| formula | space group | case | functional | remark | result |
|---|---|---|---|---|---|
| GaInLi3 | - | (11-20) thin film, approximately 9 Å thick, with Hg on the outermost In sites | DFT (r2SCAN) | - | work function φ 3.71 eV |
| cubic MnFe(110) surface | Pm-3m, #221 | film thickness 5.9 Å | WC | doubtful: the cells may differ in a second way, such as a distortion that only some of them made, so their differences needn't come from the stated change | density of states N(E) averaged over approximately EF ± 0.2 eV 1.768 states/eV per atom |